crystal	space group	functional	result	experiment
tetragonal LiBe$_{2}$AlSe$_{4}$	I$\bar{4}$	DFT (r2SCAN)	density ρ 3.88 g/cm^3; decomposition energy (negative if stable) 39 meV/atom; cohesive energy (E$_{coh}$) 3.92 eV atom⁻¹	-
FeOs2GaAlSi3	P-1	DFT (r2SCAN)	density ρ 9.44 g/cm^3; decomposition energy (negative if stable) 77 meV/atom; cohesive energy (E$_{coh}$) 5.52 eV atom⁻¹	-
monoclinic K$_{3}$Ca$_{2}$Mo$_{2}$O$_{8}$(AsO$_{4}$)	C2/c	DFT (r2SCAN)	density ρ 3.26 g/cm^3; decomposition energy (negative if stable) 5 meV/atom; cohesive energy (E$_{coh}$) 5.17 eV atom⁻¹	-
monoclinic Au$_{2}$SbAsTe$_{2}$	Cc	r2SCAN+rVV10	density ρ 8.92 g/cm^3; decomposition energy (negative if stable) 6 meV/atom; cohesive energy (E$_{coh}$) 3.13 eV atom⁻¹	-
orthorhombic Na$_{2}$In$_{2}$Bi$_{2}$Sb$_{5}$As	Pmn2$_{1}$	DFT (r2SCAN)	density ρ 5.82 g/cm^3; decomposition energy (negative if stable) 19 meV/atom; cohesive energy (E$_{coh}$) 2.50 eV atom⁻¹	-
hexagonal TaC	P6$_{3}$/mmc	DFT (r2SCAN)	density ρ 14.11 g/cm^3; decomposition energy (negative if stable) 50 meV/atom; cohesive energy (E$_{coh}$) 8.42 eV atom⁻¹; total density of states (TDOS) at E$_{F}$ 0.20 per eV per atom	TaC (cubic, Fm-3m): density = 14.5 g/cm³ (293 K), cohesive energy = 8.51 eV per atom (atomization energy from thermochemical data at 298 K)
tetragonal AgInSi$_{2}$Sb$_{4}$	I$\bar{4}$2m	r2SCAN+rVV10	density ρ 5.36 g/cm^3; cohesive energy (E$_{coh}$) 3.18 eV atom⁻¹; total density of states (TDOS) at E$_{F}$ 0.11 per eV per atom	-
monoclinic Hf$_{3}$OS$_{5}$	P2$_{1}$/m	r2SCAN+rVV10	density ρ 6.31 g/cm^3; cohesive energy (E$_{coh}$) 6.37 eV atom⁻¹	-